Crystal & Space group & Case & experiment & Functional & Result \\
\hline
AcBiO$_{2}$Se & Cm & - & - & HSE06 & computed VBM–CBM gap 2.57 eV \\
CaLa$_{4}$ON$_{4}$ & R3m & - & - & r2SCAN+rVV10 & formation energy per atom -1.89 eV/atom \\
cubic silver oxide & Pn$\bar{3}$m & - & electron mass 0.7 m_e & r2SCAN & DOS effective mass of electrons m$_{de}$ 0.525 m₀; smallest principal value of the conduction-band effective mass tensor 0.531 m₀; electron effective mass in the heaviest direction 0.531 m₀; interband spacing to the next-higher band at the electron band edge 2.23 eV; density of states effective mass of holes m$_{dh}$ 2.569 m₀; hole effective mass in the lightest direction 1.132 m₀ \\
Ba(ClO2)2 & C2/m & - & - & r2SCAN & total magnetic moment per atom 0.00 μB per atom \\
Rb$_{2}$Zn$_{2}$AsP & P$\bar{6}$m2 & - & - & HSE06 & computed VBM–CBM gap 1.12 eV \\
antimony trichloride (SbCl$_{3}$) & P6$_{3}$/mmc & - & - & HSE06 & computed VBM–CBM gap 3.48 eV \\
Cs$_{2}$SnGe$_{3}$O$_{9}$ & P6$_{3}$/m & - & - & r2SCAN+rVV10 & density ρ 5.17 g/cm^3; E$_{hull}$ (compound itself excluded from the hull) -36 meV per atom; atomisation energy per atom 4.85 eV/atom \\
BaPb3Sn2 & P-3m1 & wavelength: 689, thickness: 10 & - & r2SCAN, from the optical spectrum & conduction-electron plasma energy 5.51 eV \\
TaRu3B & Pm-3m & - & - & anisotropic Eliashberg theory in PBEsol & critical temperature within the anisotropic Migdal–Eliashberg formalism 0.0 K \\
PbScInS$_{4}$ & Pnma & - & - & r2SCAN+rVV10 & total magnetic moment per atom 0.00 μB per atom \\
delafossite CuInO2 & R-3m & - & - & r2SCAN, from the elastic constants & longitudinal sound velocity v$_{l}$ (polycrystalline average) 5.50 km s⁻¹; polycrystalline transverse sound velocity 2.49 km s⁻¹; Debye temperature θ$_{D}$ calculated from elastic constants 339 K \\
Ba$_{2}$HgAs$_{2}$ & Pmmn & gap: HSE06, wavelength: 1310, thickness: 500 & - & r2SCAN with independent particles and HSE06's gap, where absorption reaches 1 per μm & photon energy at which the absorption coefficient reaches 1 μm⁻¹ 0.95 eV \\